First-principles data

DFT (PBE) gives WTaSe₂Te₂ in P6̄m2 a DOS near EF (about ±0.2 eV) of 0.509 states/eV per atom. DFT (PBEsol) predicts that FeBaO₃ in P6₃/mmc (applied [11̄00]–[112̄0] shear of +6.75%) has a nearest-neighbor distance averaged over all atoms of 2.048 angstrom, a smallest first-neighbour distance of barium of 2.730 angstrom and a maximum distance from Ba to its first-shell neighbors of 3.034 angstrom. DFT (PBEsol) gives Ge2CO6 in C2 (-0.8% biaxial strain in the (001) plane) an energy difference ΔE with respect to the unstrained lattice of 0.594 meV/atom and an avg. in-plane stress (+ = tension) of -0.915 GPa. LAK gives AlSbO4 in P3121 (remark: doubtful: it includes the strain energy of another functional's geometry) a ΔEf of -2.20 eV/atom.